{"compound": "rock salt MnTe", "space_group": "No. 225", "method": "r2SCAN+rVV10", "magnetic moment per atom [μB/atom]": 0.00}
{"compound": "monoclinic Cs₂FeI₄ (cesium iron iodide)", "space_group": "No. 11", "method": "r2SCAN+U+rVV10", "magnetic moment per atom [μB/atom]": 0.00}
{"compound": "trigonal UPd₂P₂ (uranium palladium phosphide)", "space_group": "No. 164", "method": "r²SCAN", "magnetic moment per atom [μB/atom]": 0.51}
{"compound": "monoclinic Yb₂TiB₂O₆", "space_group": "No. 12", "method": "r2SCAN+U", "magnetic moment per atom [μB/atom]": 0.00}
{"compound": "Ru2PdPt9", "space_group": "P4/mmm", "method": "r²SCAN", "magnetic moment per atom [μB/atom]": 0.00}
{"compound": "monoclinic Rb₂LaNpS₄ (rubidium lanthanum neptunium sulfide)", "space_group": "No. 10", "method": "r2SCAN+rVV10", "magnetic moment per atom [μB/atom]": 0.00}
{"compound": "rhombohedral Ti₂SnS (titanium tin sulfide)", "space_group": "No. 160", "method": "r²SCAN", "magnetic moment per atom [μB/atom]": 0.00}
{"compound": "EuCoOS", "space_group": "P63mc", "method": "r²SCAN", "magnetic moment per atom [μB/atom]": 1.00}
{"compound": "orthorhombic Mn-Pt-Cu compound MnPt₂Cu₃", "space_group": "No. 70", "method": "r²SCAN", "magnetic moment per atom [μB/atom]": 0.00}
{"compound": "Rb3LaPu2O9", "space_group": "P3m1", "method": "r²SCAN", "magnetic moment per atom [μB/atom]": 0.13}
{"compound": "β-CoSO₄", "method": "r2SCAN+U", "magnetic moment per atom [μB/atom]": 0.00}
{"compound": "rhombohedral HgRhF₆ (mercury rhodium fluoride)", "space_group": "No. 148", "method": "r²SCAN", "magnetic moment per atom [μB/atom]": 0.00}